DFT results

When perovskite BaZrO3 with 2 Ta for Zr and 1 Ba vacancy in 8 formula units (lowest arrangement found, stress-free, space group R-3m, pseudocubic axes a ≤ b ≤ c, single domain at 0 K and fixed strain) is calculated with GGA-PBEsol (remark: the same calculation in r2SCAN+rVV10 missed its lab check), the mean static permittivity is 67.7, the static permittivity along a is 67.7, the static permittivity along b is 67.7 and the static permittivity along c is 67.7. We ran DD-RSH-CAM on scandium on the arsenic site in alpha-arsenic triselenide (on the 4e site with 3 Se neighbours at a mean 2.42 Å) and found that its distance from the Sc atom to its nearest neighbour, Se (charge +2) is 2.60 Å, its displacement of the Sc atom from the lattice site (charge +2) is 1.19 Å, its distance from the Sc atom to its nearest neighbour, Se (charge 0) is 2.56 Å, its displacement of the Sc atom from the lattice site (charge 0) is 0.51 Å, its distance from the Sc atom to its nearest neighbour, Se (charge -1) is 2.63 Å and its displacement of the Sc atom from the lattice site (charge -1) is 0.64 Å. We ran r²SCAN on aluminum phosphide (AlP) in F-43m, no. 216 (in tension along [110], other stresses relaxed) and found that its strain energy (at 30% tensile strain) is 445.3 meV/atom. We ran HSE on Ge dangling bond back-bonded to two Ge and one O near the GeO₂/Ge(001) interface (0.9 Å into the Ge from interface 1, total charge 0, reaction: Ge-H + NH3 → Ge-NH2 + H2) (remark: one path at one site in one model; the bonds that change differ from those named; an end point may not be fully relaxed; may include a change elsewhere in the stack; not checked against measurements) and found that its energy of the final state relative to the neutral passivated site alone and NH3 in the gas is 0.30 eV.